Simulation summary

neutral Si–N hydrolysis of Si(NH₂)₂(OH)-NHSiH₃ (Si3N4 cluster model) in water, 1 additional explicit water molecule(s), neat water, associative pathway; PBE0-D3(BJ)/SMD//B3LYP-D4 (remark: this method missed its lab check); Gibbs energy of the reactant complex relative to the separated reactants (25 °C): 5.9 kJ/mol; Gibbs energy of the first transition state relative to the separated reactants (Si-O forms and 2 H transfers, 25 °C): 66.8 kJ/mol; Gibbs energy of the first intermediate relative to the separated reactants (adduct, 25 °C): -8.1 kJ/mol; Gibbs energy of the second intermediate relative to the separated reactants (adduct, 25 °C): 40.8 kJ/mol; Gibbs energy of the third intermediate relative to the separated reactants (adduct, 25 °C): 32.8 kJ/mol; Gibbs energy of the fourth transition state relative to the separated reactants (Si-N breaks, 25 °C): 35.1 kJ/mol
amorphous oxide with a metal composition of In:Ga:Zn = 2:1:2, O atom (bonded to 2 In and 2 Ga; 3.70 Å from the defect) at an O vacancy holding one H (charge +1; as H on metal; the missing O was bonded to 2 In and 1 Ga; nearest metals In at 2.0 Å, Ga at 2.0 Å, In at 2.1 Å, Ga at 3.2 Å and Zn at 3.6 Å); HSE06 on r2SCAN geometries (remark: such values missed their lab check; a learned potential made the glass; includes a lasting rearrangement of the glass); quadrupole coupling C_Q of ¹⁷O: 3.92 MHz
bare GaAs(110), etch step ClF3(g) → ClF (on 1 As) + 2 F (each on 1 Ga) (ClF3 breaking its Cl-F bond), 1.35 nm² cell; r2SCAN+rVV10 (remark: not checked against measurements; no saddle was found); activation barrier (from the start of the path): 0.00 eV
amorphous In-Ga oxide (In:Ga = 1:2), Ga atom (with a share of the trapped electrons; neighbours O at 1.82, 1.98 and 1.99 Å; nearest metal Ga at 2.42 Å; 1.44 Å from the defect) at an O vacancy (charge 0; the missing O was bonded to 3 Ga; nearest metals Ga at 1.4 Å, Ga at 1.6 Å, Ga at 2.3 Å, In at 3.2 Å and In at 3.7 Å); HSE06 on r2SCAN geometries (remark: such values missed their lab check; a learned potential made the glass; includes a lasting rearrangement of the glass); quadrupole coupling C_Q of ⁷¹Ga: -30.6 MHz; field-gradient asymmetry η: 0.29
Aurivillius-phase strontium bismuth tantalate (Cmc2₁), interstitial boron; r2SCAN with HSE06 band edges (remark: a lower state may be missing; the host's gap is unsure); transition level above valence band (+3/+1): 3.54 eV; transition level below conduction band (+3/+1): 0.22 eV
the gas-phase dissociation Ti(OMe)4(AsH3)⁺ (in loosely held pieces) → Ti(OMe)4⁺ + AsH3; ωB97M-V//ωB97X-D3(BJ) (remark: not checked against measurements); dissociation energy at 0 K: 1.79 eV
W-site Sn in amorphous W₂C, mean value over the sites sampled; r2SCAN (remark: not checked against measurements; a learned potential made the glass; only 1 site gave a value; sites were chosen for an easy hop of the host's atom); binding energy to a neighbouring W vacancy (positive if they attract): -0.64 eV
Ga DB backed by three As atoms near the In₀.₅Ga₀.₅As(110)/Al₂O₃ interface, 1.2 Å into the In0.5Ga0.5As from interface 1, the upper (110) face of In0.5Ga0.5As against Al2O3, total charge 0, reaction: Ga-H + H2O → Ga-OH + H2; HSE06 (remark: one path at one site in one model; the products have a lower arrangement; not checked against measurements); energy of the final state relative to the neutral passivated site alone and H2O in the gas: -0.30 eV
amorphous oxide with a metal composition of In:Ga:Zn = 4:1:1, O atom (neighbours In at 2.09 Å (which has 4 O), In at 2.14 Å (5 O), In at 2.19 Å (5 O), In at 2.29 Å (6 O); 2.28 Å from the defect) at an O vacancy (charge +2; the missing O was bonded to 4 In; nearest metals In at 2.2 Å, In at 2.4 Å, In at 2.5 Å, In at 2.7 Å and In at 3.6 Å), spectrum broadened by 1 eV, photon energies calibrated using the experimental ZnO peak; LAK with a full core hole on r2SCAN geometries (remark: not checked against measurements; a learned potential made the glass); peak cross-section of the O K-edge absorption (1st of 3 peaks): 1.19 Mb; peak cross-section of the O K-edge absorption (2nd of 3 peaks): 0.56 Mb; peak cross-section of the O K-edge absorption (3rd of 3 peaks): 0.57 Mb
amorphous ternary oxide containing indium and zinc in a mole ratio of 5 to 1, O atom (neighbours Zn at 1.92 Å (which has 4 O), In at 2.05 Å (5 O), In at 2.12 Å (5 O); 2.47 Å from the defect) at an O vacancy (charge +2; the missing O was bonded to 3 In; nearest metals In at 2.2 Å, In at 2.4 Å, In at 2.7 Å, Zn at 2.9 Å and In at 3.4 Å), spectrum broadened by 1 eV, photon energies calibrated using the experimental ZnO peak; r2SCAN with half a core hole (remark: such values missed their lab check; a learned potential made the glass); onset of the O K-edge absorption (where the cross-section reaches 0.25 Mb): 530.74 eV; centroid of the O K-edge absorption (over 528 to 548 eV): 538.48 eV; peak energy of the O K-edge absorption (1st of 3 peaks): 534.9 eV; peak energy of the O K-edge absorption (2nd of 3 peaks): 542.2 eV; peak energy of the O K-edge absorption (3rd of 3 peaks): 544.2 eV
rhombohedral LAO, tantalum on the lanthanum site; HSE06; distance from the Ta atom to its nearest neighbour, O (charge -1): 2.12 Å; displacement of the Ta atom from the lattice site (charge -1): 0.90 Å
Si-N bond cleavage in Si(OH)₂F-NHSiH₃ (silicon nitride cluster model) by HO₂⁻ in water, O-O bond of HO₂⁻ retained, associative attack at 1 molar etchant, with 3 more water molecules included explicitly; DLPNO-CCSD(T)/CBS//B3LYP-D4 plus ωB97M-V/SMD solvation (remark: this method missed its lab check; ωB97M-V's Si-N barriers are far below those from measured etch rates); Gibbs energy barrier at 25 °C (largest rise from the reactants or any minimum reached first): 41.9 kJ/mol; log10 of the Eyring rate per bond in s⁻¹ (25 °C, 1 mol/L of etchant): 5.5
the reaction CH3C(CH2)CH2* → CH3C(CH)CH2* + H* on Al/Cu-terminated η2-CuAl(001) (axes b < c < a); rev-vdW-DF2 (remark: not checked against measurements); reaction energy (each species adsorbed separately): 0.43 eV
beta-Ga2O3 (C2/m), In on Ga's site next to interstitial O, charge -2, on the O site with 3 Ga at 1.84 to 1.94 Å and the Ga site with 6 O at 1.94 to 2.07 Å, atom: Ga with 5 O at 1.88 to 1.94 Å, 1.9 Å from the defect; r2SCAN ΔSCF (remark: such values missed their lab check, which had only other elements); core-level Ga 2p binding-energy shift (relative to the same site in the perfect crystal): -1.13 eV; core-level Ga 2p binding-energy shift (relative to the mean over Ga's sites in the perfect crystal): -1.09 eV; initial-state part of the Ga 2p shift (relative to the same site in the perfect crystal): -1.12 eV; final-state (screening) part of the Ga 2p shift (relative to the same site in the perfect crystal): -0.01 eV
fluorine substituting for oxygen in amorphous indium gallium zinc oxide (In:Ga:Zn = 2:1:1), O site, first coordination shell in the undefected structure: 2 Ga (1.83, 1.88 Å) + 1 In (2.12 Å); HSE06 (remark: a learned potential made the glass; not checked against measurements; one site in one model); Fermi level, counted upwards from the conduction band minimum, at which the ion takes two electrons and parts into a neutral O vacancy and a distant ion (charge +1): 0.63 eV
NO adsorbed on fluorinated bixbyite In2O3(111), with 3.4 bridging F per nm², coverage 0.56 per nm², intact; r2SCAN+rVV10 (remark: a self-trapped state could be lower; the gap nearly closes, so it's sensitive to the cell and method; a bond of the surface opens); shortest bond from adsorbate O to surface In: 2.36 Å; shortest bond from adsorbate N to surface O: 1.25 Å; largest change in N-O bond length on adsorption: 0.118 Å